Calculated properties

Formula  Symmetry  System  Theory  Remark  Result
solid Al(C5H7O3)3 (C5H7O3 has SMILES COC(=O)C=C(C)[O-])  -  molecular crystal in the P-1 structure, primitive cell of 2 formula units  rev-vdW-DF2  -  average Al-O bond distance 1.897 Å; intermolecular d_min(O···H) 2.39 Å; shortest H···H contact between neighboring molecules 2.29 Å; intermolecular d_min(C···H) 2.86 Å; intermolecular d_min(Al···C) 4.34 Å
ZrO₂ (zirconia)  P4₂/nmc  La_Zr center  r2SCAN  this charge state isn't settled  Bader charge of the La atom in charge state +1 2.16 e; Bader charge of the La atom in charge state -1 2.13 e
Be/Sn co-substituted wurtzite GaN with cation-site fractions of 16.7% Be and 16.7% Sn  -  fully relaxed Ga₃₂Be₈Sn₈N₄₈ supercell, one special quasi-random structure  r²SCAN+rVV10  the same calculation in HSE06 missed its lab check  calculated band-gap energy (counting any defect levels) 1.49 eV
CaAuBi  P6₃mc  cell and coordinates from the r²SCAN meta-GGA  r2SCAN  without dispersion, so weakly bound layers or chains may lie too far apart; its Fermi surface is small, so slight doping could change this greatly  Sharvin conductance per unit area through the (0001) plane 0.0303 ×10¹⁵ S/m²; Sharvin conductance per unit area through the (10-10) plane 0.0476 ×10¹⁵ S/m²; Sharvin conductance per unit area through the (11-20) plane 0.0474 ×10¹⁵ S/m²; Sharvin conductance per unit area through the (10-11) plane 0.0442 ×10¹⁵ S/m²
transition state for conversion of Zn(CH₃)₂ and HCl into Zn(CH₃)Cl and CH₄ by homogeneous vapor-phase protonolysis  -  on the singlet potential energy surface  ωB97X-D3(BJ)  -  imaginary frequency magnitude 993 cm^-1; Hirshfeld charge of the first reactant fragment 0.16 e
N(ads) on CoSi₂(110), Co/Si-terminated  -  -  rev-vdW-DF2  -  adsorbate net charge from Bader charge analysis -1.93 e; adsorption-induced work function shift Δφ for a surface area of 1.21 nm² per adsorbate 0.02 eV; highest harmonic vibrational frequency of the adsorbate 994 cm^-1
CaZn₂  P6₃/mmc  cell and coordinates from the r²SCAN meta-GGA  HSE06 + Boltzmann transport with a constant mean free path  the same calculation in r2SCAN missed its lab check  effective carrier density derived from the magnitude of the averaged Hall coefficient at 295 K 2.80 ×10²² cm⁻³; Hall mobility per nm of mean free path at 295 K 1.51 cm² V⁻¹ s⁻¹
the gas-phase dissociative electron attachment e⁻ + Ta(O)Me3 → Ta(O)Me2⁻ + CH3  -  -  ωB97M-V//ωB97X-D3(BJ)  not checked against measurements  thermochemical reaction threshold ΔE(0 K) 2.46 eV
Si(nPr)Cl3 adsorbed on bare TiN(100)  -  associative (non-dissociative) adsorption at 0.86 nm⁻²  r²SCAN+rVV10  this method missed its lab check; at best metastable, as a reacted form is lower in r2SCAN+rVV10; a bond of the surface opens  ΔE_ads (negative means binding) -1.91 eV
subsurface interstitial O under the Nb(110) surface  -  1.6 O atoms/nm², most stable site 2.15 to 4.3 Å deep  rev-vdW-DF2  -  maximal displacement magnitude among host atoms 0.48 Å; host-lattice strain energy 0.92 eV
wurtzite GaN with Lu on 8.33% of the cation sites  -  (0001) film at +1% biaxial strain, one quasi-random Ga44Lu4N48 cell, uniform polarization reversal through the layered hexagonal structure  r²SCAN+rVV10  this method missed its lab check; real films switch at far lower fields  intrinsic coercive field from the maximum slope of the switching path, forward 37.8 MV/cm; homogeneous-switching coercive field from the path's steepest slope, backward 37.8 MV/cm
dissociative electron attachment to gas-phase CFCl yielding Cl⁻ and CF  -  -  B2GP-PLYP-D3(BJ)//ωB97X-D3(BJ)  not checked against measurements  thermochemical reaction threshold ΔE(0 K) -0.23 eV
SiF adsorbate on the silicon-terminated (111) face of TiSi₂ in the C54 structure  -  -  rev-vdW-DF2  -  nearest-neighbour distance from adsorbate Si to surface Si 2.36 Å; shortest Si-Ti distance (adsorbate Si, surface Ti) 2.56 Å; d(F–Si) in the adsorbate 1.62 Å
perovskite SrHfO₃ supercell of 8 formula units with 1 Hf replaced by Al and 1 H added interstitially  -  minimum-energy configuration among those sampled, fully optimized, P1 symmetry, a ≤ b ≤ c in pseudocubic notation  PBEsol on r²SCAN+rVV10 geometries  not checked against measurements  mean Born effective charge Z*aa of Al 3.53 e; mean aluminum dynamical effective charge along the b axis 3.53 e; mean Z*cc(Al) 3.55 e; mean Born effective charge Z*aa of O -2.69 e; mean oxygen dynamical effective charge along the b axis -2.55 e; mean Z*cc(O) -2.66 e
inward diffusion of F at the Al-terminated γ-TiAl(110) surface  -  indices of the four-atom cell, 1.5 F atoms/nm², from its most stable site up to 2.15 Å deep to that 2.15 to 5 Å deep  RPBE + harmonic transition-state theory on rescaled rev-vdW-DF2 geometries and vibrations  not checked against measurements  decadic logarithm of the 200 °C rate coefficient in s⁻¹ 7.3; decadic logarithm of the 300 °C rate coefficient in s⁻¹ 8.2; decadic logarithm of the 400 °C rate coefficient in s⁻¹ 8.9
gas-phase ligand-exchange reaction IrF₆ + Al(C₂H₅)₃ → Ir(C₂H₅)F₅ + Al(C₂H₅)₂F  -  -  ωB97X-D3(BJ)  -  new Ir–C bond length in the first product 2.08 Å; MBO of the newly formed Ir–C bond in product 1 0.93; partial atomic charge (Hirshfeld) on Ir in product 1 0.78 e; newly formed Al–F bond distance in product 2 1.67 Å; Mayer bond order between the newly bonded Al and F atoms in the second product 1.06; q_Hirshfeld(Al) in product 2 0.63 e
Sn-doped rutile TiO₂ (5 Sn replacing Ti in 8 formula units)  -  orthorhombic Imm2, single SQS, no external stress, in the ideal rutile basis with b ≥ a  LDA  not checked against measurements; undoped rutile TiO2 comes out much too soft; includes local shifts around the defects  average Ti polar off-centering along a 0.046 Å; average polar displacement of Ti along b 0.046 Å; average c-axis polar displacement of titanium atoms 0.000 Å
an adlayer of CH3O on Mo(110)  -  1.12 nm² cell  RPBE//rev-vdW-DF2  -  adlayer formation energy per adsorbate at 11.6 nm⁻², from CH₄(g), H₂O(g) and H₂(g) 1.43 eV; adlayer formation energy per adsorbate at 12.5 nm⁻², from CH₄(g), H₂O(g) and H₂(g) 1.62 eV
InGaZnO₄ in the amorphous phase  -  O atom (bonded to 2 In and 2 Zn; 3.61 Å from the defect) at interstitial H (charge -1; as a hydroxyl; nearest metals In at 2.6 Å, Zn at 2.6 Å, Ga at 2.7 Å, Ga at 2.8 Å and In at 3.0 Å)  r2SCAN  such values missed their lab check; a learned potential made the glass; metals trap two of the electrons, and in HSE06 such forms are almost never as stable as charge +1; includes a lasting rearrangement of the glass  C_Q (e²qQ/h) of ¹⁷O 1.62 MHz; ηQ 0.60
gaseous ZnHEt  -  name: ethylhydridozinc  ωB97X-D3(BJ)  -  zero-point energy correction 1.931 eV
amorphous SiO2 with 4.1 OH per nm²  -  (cyclopentadienyl)tris(dimethylamido)hafnium adsorbed on a full inhibitor layer of 2,2,6,6-tetramethyl-3,5-heptanedione (enol) (bound by Hthd + OH* → C11H19O2* + H2O; 1.4 per nm²), 1.45 nm² cell, gas at 10 Pa  transition-state theory on ωB97M-V//r²SCAN+rVV10  not checked against measurements; one patch of a glass that a learned potential made; the reference layer relaxed to a lower form; the slab has a lower form; with estimated vibrations  base-10 logarithm of the equilibrium fractional coverage of the intact adsorbate at 250 °C, without reactions -5.8
2H-WSe2  P63/mmc  Cl on Se's site next to a vacancy of Se, 2H polytype, at the measured lattice, charge +1, atom: Se with 3 W at 2.52 to 2.53 Å and 1 Cl at 3.25 Å, 3.2 Å from the defect  HSE06 ΔSCF on r²SCAN geometries  such values missed their lab check, which had only other elements  Se 3d core-electron binding energy shift (ΔCEBE) relative to the pristine lattice 0.50 eV
β-gallium oxide  -  Nᵢ center, charge +1, spin 1, about Cs symmetry, nucleus: Ga with 4 O at 1.79 to 2.01 Å, 2.69 Å from the atom with the most spin  HSE06  the isotropic part lacks core polarization  gallium-69 hyperfine parameter along the principal axis of weakest coupling 20.5 MHz; intermediate-magnitude principal value of the ⁶⁹Ga hyperfine tensor 20.8 MHz; gallium-69 hyperfine parameter along the principal axis of strongest coupling 36.5 MHz
splitting of adsorbed H₂ into 2 adsorbed hydrogen atoms on the ruthenium (0001) surface carrying 2.5 cyclopentadienyl groups per square nanometer  -  simulation cell of 1.59 nm² in the surface plane  harmonic transition-state theory on optB88-vdW//rev-vdW-DF2  the same calculation in rev-vdW-DF2 missed its lab check on clean surfaces' barriers  300 °C reverse rate constant per site at unit coverages, log10(k/s⁻¹) 4.8; base-10 logarithm of the reaction probability per incident gas molecule at 300 °C, if not blocked by the layer 0.0
fluorinated (-111)-oriented slab of monoclinic HfO₂ with 18.3 × 10¹⁴ fluorine atoms per cm²  -  ligand transfer F* + SiHCl(CH3)2 → Cl* + SiHF(CH3)2, which hands Cl to a top Hf atom (originally bonded to 5 F and 3 O), lateral cell area of 1.31 nm²  ωB97M-V//r²SCAN+rVV10  r2SCAN+rVV10 missed its lab check on barriers; a lower path may exist; includes a rearrangement after desorption; the starting site has a lower form; the surface is metastable, as it has a lower form  overall activation energy with desorption included, taken as the largest climb from any state to a later one 1.62 eV
gas-phase reaction Al(dmap)I2 → Al(CH3)I2 + CH3N(CH3)CH2CHO  -  dmap: 1-dimethylamino-2-propoxide  transition-state theory on PBE0-D3(BJ) with Lindemann falloff  the same calculation in ωB97M-V missed its lab check on main-group rates; the saddle lies below the separated products  log10 k (s⁻¹) at 300 °C in 100 Pa N₂ -12.0
ScBr₃ + HCOOH → Sc(HCOO)Br₂ + HBr (gas-phase protonolysis)  -  -  transition-state theory with Eckart tunneling on r²SCAN-D4//ωB97X-D3(BJ)  the same calculation in ωB97M-V missed its lab check on rates; in ωB97M-V at 300 °C it's limited by collisions, so only an upper bound; overstated, as the saddle lies below the reactants  log₁₀ of the second-order rate constant (cm³ molecule⁻¹ s⁻¹) in the infinite-pressure limit at 100 °C -9.5; log₁₀ of the second-order rate constant (cm³ molecule⁻¹ s⁻¹) in the infinite-pressure limit at 200 °C -9.4; log₁₀ of the second-order rate constant (cm³ molecule⁻¹ s⁻¹) in the infinite-pressure limit at 300 °C -9.4; log₁₀ of the second-order rate constant (cm³ molecule⁻¹ s⁻¹) in the infinite-pressure limit at 400 °C -9.4
gaseous Ta(SH)3  -  name: tris(sulfanyl)tantalum  PBE0-D3(BJ)//ωB97X-D3(BJ)  not checked against measurements; a ground state's spin is unsure; the neutral has a lower form  ionisation energy (vertical) 7.68 eV; adiabatic ionization energy 6.96 eV; EA_vert 1.14 eV; adiabatic electron affinity (rearranged anion) 3.35 eV
atomic F/Ir(111), clean surface  -  adsorbate surface density 0.98 × 10¹⁸ m⁻²  r²SCAN+rVV10  this method missed its lab check  ΔE_ads (negative means binding) -3.44 eV; adsorption energy referenced to half a gas-phase F₂ molecule -2.57 eV
amorphous In-Zn-O with In:Zn = 1:3  -  In atom (bonded to 5 O; 3.69 Å from the defect) (the higher in coupling of 2 such) at an O vacancy holding one H (charge -1; as H on metal; the missing O was bonded to 1 In and 3 Zn; nearest metals Zn at 1.5 Å, Zn at 1.7 Å, Zn at 1.8 Å, Zn at 2.6 Å and Zn at 2.9 Å)  r2SCAN  such values missed their lab check, which had only other elements; a learned potential made the glass; metals trap two of the electrons, and in HSE06 such forms are almost never as stable as charge +1  quadrupole coupling constant C_Q of ¹¹⁵In 276 MHz; ηQ 0.47
4H-silicon carbide  -  Oᵢ–Cᵢ pair, 4H polytype, charge 0, on the C site with 4 Si at 1.88 to 1.90 Å, atom: C with 2 C at 1.52 to 1.53 Å and 2 Si at 1.72 to 2.01 Å, part of the defect  HSE06 ΔSCF on r²SCAN geometries  such values missed their lab check  C 1s core-level binding energy shift relative to the average over C sites in the perfect crystal -0.45 eV
a-Ta₂O₅ with a surface OH coverage of 4.7 per nm²  -  reaction OH* + AcOH → OAc* + H2O (AcOH = acetic acid), surface cell area 1.27 nm², p = 10 Pa  transition-state theory on rev-vdW-DF2//r²SCAN+rVV10  this method missed its lab check on sticking probabilities; an approximate top, which may be no true saddle; one patch of a glass that a learned potential made; the slab has a lower form; with estimated vibrations  Arrhenius activation energy of the reaction from the adsorbed state at 250 °C 0.29 eV; common logarithm of the forward reaction rate coefficient (per second, from the adsorbed state) at 250 °C 9.7; log10 of the rate constant of the reverse reaction in s⁻¹ at 250 °C 12.7; log10 of the reaction probability per impingement at T = 250 °C 0.0